Simulation summary

formula  space group  case  method  remark  result
ordered Hg<sub>0.5</sub>Zn<sub>0.5</sub>Se<sub>0.25</sub>Te<sub>0.75</sub>  Pm  substitutional Cl on the Se site (ClSe) (site 1 of 2), substituted fraction x = 1/4  PET-MAD-S 1.6+D3(BJ) (machine-learned potential)  -  substitution energy E<sub>sub</sub> -0.20 eV
Ta12SnAu3  Fm-3  -  PET-MAD-S 1.6 (machine-learned potential)  -  mean atomic volume 17.8 Å3/atom
double perovskite Sr<sub>2</sub>CoNbO<sub>6</sub>  Fm-3m  neutral Nb-on-Co antisite defect (NbCo), calculated in a cell of 40 atoms  mBEEF  doubtful: the cells may be in different spin or electronic states, so their differences needn't come from the stated change  theoretical largest gap near E<sub>F</sub> 0.785 eV; theoretical energy gap between occupied and unoccupied states 0.000 eV
Cd<sub>6</sub>S<sub>5</sub>Se  P2/m  neutral interstitial H (H<sub>i</sub>), calculated in a cell of 48 atoms  PBEsol  -  density of states within about 0.4 eV of the Fermi energy 0.058 states/eV per atom
Pt<sub>3</sub>CuAl<sub>2</sub>  P4/mmm  (110) face, film thickness 4.0 Å  HSE06  -  theoretical E<sub>g</sub> 0.00 eV
Zr<sub>3</sub>GaSe  Cmcm  -  r2SCAN  -  density of states within about 0.4 eV of the Fermi energy 0.629 states/eV per atom; shear modulus (VRH average) 39.52 GPa; E<sub>Hill</sub> 106.3 GPa; Hill-averaged Poisson ratio 0.344; polycrystalline longitudinal elastic wave velocity v<sub>l</sub> 5.015 km s⁻¹; polycrystalline transverse sound velocity 2.443 km s⁻¹
TiV<sub>6</sub>Mn<sub>2</sub>  C2/m  (100) face, film thickness 17.6 Å  PBEsol  -  WF 4.21 eV
Zr6C5O  C2/m  -  PBEsol  -  density of states within about 0.4 eV of the Fermi energy 0.224 states/eV per atom; shear modulus (VRH average) 174.6 GPa; E<sub>Hill</sub> 419.3 GPa; Hill-averaged Poisson ratio 0.201; polycrystalline longitudinal elastic wave velocity v<sub>l</sub> 8.251 km s⁻¹; polycrystalline transverse sound velocity 5.049 km s⁻¹
Al<sub>2</sub>Se<sub>3</sub>  Cm  -  HSE06  doubtful  effective mass of electrons 0.36 m_e
LaScAl<sub>4</sub>  F-43m  -  rMS-RPBEl  -  density of states within about 0.4 eV of the Fermi energy 0.599 states/eV per atom
YCuSi  P63/mmc  -  optPBE-vdW  -  density of states within about 0.4 eV of the Fermi energy 0.469 states/eV per atom
PdNiP  P4/nmm  (100) face, film thickness 7.1 Å  HSE06  -  theoretical E<sub>g</sub> 0.00 eV